Calculated properties

1. MoSSe, sheet, -1% biaxial strain in its plane: DFT-PBEsol (remark: doubtful) conduction band minimum below the vacuum level 3.58 eV
2. ordered W₀.₅Mo₀.₅S₂, 2D slab, isotropic in-plane strain of +1.5%: RPBE conduction band minimum below the vacuum level 4.18 eV
3. MnI₂ (manganese iodide), 2D slab: DFT-PBE conduction band minimum below the vacuum level 4.33 eV
4. ordered In₀.₅Ga₀.₅S, 2D slab: DFT (LDA) (remark: doubtful) conduction band minimum below the vacuum level 4.63 eV
5. ordered Hg₀.₅Zn₀.₅Cl₂, 2D slab, uniaxial ΔL/L0 = +1.5% along the in-plane direction orthogonal to a shortest lattice vector: HSE06@PBE conduction band minimum below the vacuum level 4.63 eV
6. InS (indium sulfide), 2D slab: DFT-PBEsol conduction band minimum below the vacuum level 3.85 eV
7. ZrSnS₄ (zirconium tin sulfide), 2D slab: DFT-HSE06 conduction band minimum below the vacuum level 6.03 eV
8. In₆SSe₄Te, 2D slab, uniaxial ΔL/L0 = +0.8% along the in-plane direction orthogonal to a shortest lattice vector: DFT-PBE (remark: doubtful) conduction band minimum below the vacuum level 4.43 eV